DFT results

The (110) face of tetragonal CrGeSbO6 (space group P-421m, #113) was studied in r²SCAN+U, where its surface energy equals 1.22 J/m2. anti-K2NiF4-type Ca4As2O was studied in diffusion Monte Carlo on cohesion (with LDA's fixed nodes, against r²SCAN), where its correction by diffusion Monte Carlo to the cohesive energy equals -0.22 eV per atom.